Computed values

With HSE06 ΔSCF on r2SCAN+rVV10 geometries, we obtain for a C atom (bonded to 2 H, C and S) of intact adsorbed BuSH on dried amorphous SiO2, with strained, exposed Si and 1.4 free OH per nm² (coverage 0.69 per nm²) (remark: its lab check passed, but had no case like this; one small patch, and a learned potential made the glass; the surface is metastable, as it has a lower form) a C 1s binding energy (referenced to the vacuum level of the adsorbate-free surface, calibrated to one measured line) of 292.23 eV.

With r2SCAN, we obtain for a Ga atom (with a share of the trapped electrons; neighbours O at 1.90, 1.92 and 1.94 Å; nearest metal Ga at 2.42 Å; 1.83 Å from the defect) at an O vacancy (charge 0; the missing O was bonded to 4 Ga; nearest metals Ga at 1.8 Å, Ga at 2.1 Å, Ga at 2.3 Å, Ga at 2.3 Å and Ga at 3.2 Å) in amorphous In-Ga oxide (In:Ga = 1:2) (remark: a learned potential made the glass) a s-electron gain inside the atomic sphere vs. the same atom with no defect of 0.17.

Calculations on an unsupported (111) film with a thickness of 1.86 nm, made of Cu in Fm-3m, cubic (9 layers of atoms, upper face decorated with ordered fluorine adatoms at an areal density of 9 nm⁻²) with r2SCAN yield a z(F) − z(highest film atom) of 1.33 Å and a closest contact distance from adsorbed fluorine to any copper atom of 1.96 Å.

With r2SCAN, we obtain for an O atom (bonded to 1 In and 3 Zn; 3.09 Å from the defect) at an O vacancy holding two H (charge +2; as one H on metal and a hydroxyl; the missing O was bonded to 2 In and 2 Zn; nearest metals In at 2.0 Å, Zn at 2.5 Å, In at 2.8 Å, Zn at 3.1 Å and Zn at 3.5 Å) in In-Ga-Zn oxide (amorphous, 1:1:2 metal atomic ratio) (remark: such values missed their lab check; a learned potential made the glass) an electric quadrupole coupling constant C_Q of the O-17 nucleus of -3.20 MHz and an EFG asymmetry parameter η of 0.12.

Calculations on interstitial C at the asymmetric 52.2° grain boundary (3 -4 0)/(2 -11 10) (Σ75) in fcc Rh (site ranked 100 of 141 from the most stable by a learned potential, 0.92 solute atoms per nm²) with LAK + Landauer transport (remark: the same calculation in r2SCAN missed its lab check on pure metals' clean boundaries; it moved off that site as it relaxed) yield an increase in resistance-area product over the clean boundary of 0.012 fΩ m², an AR of 0.415 fΩ m², a ⟨R⟩ for electrons impinging from the (3 -4 0) grain of 49.5 %, a ⟨R⟩ for electrons impinging from the (2 -11 10) grain of 49.1 % and a Landauer–Büttiker conductance per unit area of 1.188 ×10¹⁵ S/m².

With rev-vdW-DF2//r2SCAN+rVV10, we obtain for the reaction Hf(OCH3)* + 3 F* → Hf vacancy + HfF3(OCH3)(g) at a top Hf atom (originally bonded to 6 F) on amorphous HfF4 (1.39 nm² cell) (remark: not checked against measurements; one site of one small amorphous model) an etch product desorption energy of 2.56 eV.

Calculations on O-deficient, Sc-doped monoclinic ZrO2 (P21/c), 6.25% of cation sites holding Sc and 1.56% of O sites empty for charge neutrality (on a (001) polar-phase template at -2% epitaxial strain, in its own energetically favored orientation, one Zr30Sc2O63 quasirandom configuration) with r2SCAN+rVV10 yield a theoretical density of 5.854 g/cm3 and an effective polar optical phonon frequency of 369 cm⁻¹.

Calculations on rutile TiO2 with 2 Al for Ti and 1 O vacancy in 8 formula units (lowest arrangement found, (101) film strained 50% of the way to the lattice of RuO2, space group P1, the ideal rutile cell's axes, single domain at 0 K and fixed strain) with r2SCAN+rVV10 with PBEsol's Born charges and ε∞ (remark: this method missed its lab check; r2SCAN+rVV10 missed a lab check of how strain shifts anatase's soft mode; undoped rutile TiO2 comes out much too soft) yield an out-of-plane ΔP at 1 MV/cm (softer polarity) of 5.19 μC/cm2 and an energy density ∫E dP on charging to 1 MV/cm in the softer of the two out-of-plane directions of 2.58 J/cm³.